Simulation summary

Compound  Case  Theory  Remark  Result
copper on the gallium site near the interface of a-Al2O3 on a-InGaZnO4  5-coordinated site (all O) in amorphous InGaZnO4, 0.5 Å away from interface 2  HSE06  one site in one model  net spin moment (charge state -1) 1 μB; length of the Cu atom's shortest bond, to O (charge state -1) 1.878 Å; intrinsic atomic orbital (IAO) charge of the Cu atom (charge state -1) 1.30 e; largest Hirshfeld spin of one atom, on Cu (charge state -1) 0.73 μB
Si vacancy near the nitrided SiO2/4H-SiC interfaces on both polar faces  0.6 Å into the 4H-SiC from interface 1, the Si face, (0001), of 4H-SiC against nitrided SiO2, at a site bonded to 3 C + 1 N  HSE06  one site in one model; a broken-symmetry spin state  net spin moment (charge state -1) 1 μB; shortest distance across the vacancy, N-C (charge state -1) 3.35 Å; largest Hirshfeld spin of one atom, on C (charge state -1) 0.58 μB
C on N's site with added H near the interface of Al2O3 on GaN(0001)  4.1 Å into the GaN from interface 1, the Ga face, (0001), of GaN against Al2O3  HSE06  one site in one model  net spin moment (charge state +1) 1 μB; largest Hirshfeld spin of one atom, on C (charge state +1) 0.43 μB
interstitial O near the interface of Al2O3 on cation-terminated In0.5Ga0.5As(001)  0.7 Å into the In0.5Ga0.5As from interface 2, the lower cation-terminated (001) face of In0.5Ga0.5As against Al2O3, bonded to 1 Al + 1 Ga + 1 In at charge 0, bonded to 1 Al + 1 Ga at charge -2  HSE06  one site in one model; the defect moves or rebonds away from this site  net spin moment (charge state -1) 1 μB; length of the O atom's shortest bond, to Al (charge state -1) 1.762 Å; intrinsic atomic orbital (IAO) charge of the O atom (charge state -1) -0.84 e; largest Hirshfeld spin of one atom, on In (charge state -1) 0.32 μB